r2SCAN+rVV10 run on BeGeSb2 in I-42d finished: density = 5.37 g cm⁻³, ΔE vs. competing phases = 16 meV per atom, cohesion energy = 3.36 eV per atom